| Formula | Case | Theory | Remark | Result |
|---|---|---|---|---|
| the gas-phase reaction [Be(OMe)2]2 → 2 Be(OMe)2 | - | a collision-limit estimate on CCSD(T)//PBE0-D3(BJ) | not checked against measurements | log10 of an upper bound on the high-pressure rate constant in s⁻¹ at 200 °C -5.1; log10 of an upper bound on the high-pressure rate constant in s⁻¹ at 300 °C -0.5; log10 of an upper bound on the high-pressure rate constant in s⁻¹ at 400 °C 2.6 |
| gas-phase reaction [In(CF3)3]2 → 2 In(CF3)3 | - | a collision-limit estimate on PBE0-D3(BJ) | not checked against measurements; at the collision or kT/h limit | log10 of an upper bound on the high-pressure rate constant in s⁻¹ at 300 °C 13.1 |
| gas-phase reaction AuMe3(PF3) → AuMe3 + PF3 | - | a collision-limit estimate on r2SCAN-D4//PBE0-D3(BJ) | not checked against measurements | log10 of an upper bound on the high-pressure rate constant in s⁻¹ at 200 °C 5.5; log10 of an upper bound on the high-pressure rate constant in s⁻¹ at 300 °C 7.8; log10 of an upper bound on the high-pressure rate constant in s⁻¹ at 400 °C 9.4 |
| gas-phase reaction ZnCl2(NCMe) → ZnCl2 + MeCN | NCMe: acetonitrile | a collision-limit estimate on ωB97M-V//PBE0-D3(BJ) | not checked against measurements | log10 of an upper bound on the high-pressure rate constant in s⁻¹ at 200 °C 9.2; log10 of an upper bound on the high-pressure rate constant in s⁻¹ at 300 °C 10.3; log10 of an upper bound on the high-pressure rate constant in s⁻¹ at 400 °C 11.1 |
| gas-phase reaction InMeF2 → InF2 + Me | - | a collision-limit estimate on CCSD(T)//PBE0-D3(BJ) | not checked against measurements | log10 of an upper bound on the high-pressure rate constant in s⁻¹ at 200 °C -12.0; log10 of an upper bound on the high-pressure rate constant in s⁻¹ at 300 °C -6.8; log10 of an upper bound on the high-pressure rate constant in s⁻¹ at 400 °C -3.2 |
| gas-phase reaction AlMeCl2(NH2Me) → AlMeCl2 + MeNH2 | - | a collision-limit estimate on ωB97M-V//PBE0-D3(BJ) | not checked against measurements | log10 of an upper bound on the high-pressure rate constant in s⁻¹ at 200 °C 2.3; log10 of an upper bound on the high-pressure rate constant in s⁻¹ at 300 °C 5.1; log10 of an upper bound on the high-pressure rate constant in s⁻¹ at 400 °C 7.1 |
| gas-phase reaction Al(SiH3)3 → Al(SiH3)2 + SiH3 | - | a collision-limit estimate on ωB97M(2)//PBE0-D3(BJ) | not checked against measurements | log10 of an upper bound on the high-pressure rate constant in s⁻¹ at 200 °C -12.8; log10 of an upper bound on the high-pressure rate constant in s⁻¹ at 300 °C -7.4; log10 of an upper bound on the high-pressure rate constant in s⁻¹ at 400 °C -3.6 |
| gas-phase reaction HfPh(OMe)3 → Hf(OMe)3 + Ph | - | a collision-limit estimate on CCSD(T)//PBE0-D3(BJ) | not checked against measurements | log10 of an upper bound on the high-pressure rate constant in s⁻¹ at 200 °C -20.8; log10 of an upper bound on the high-pressure rate constant in s⁻¹ at 300 °C -13.7; log10 of an upper bound on the high-pressure rate constant in s⁻¹ at 400 °C -8.7 |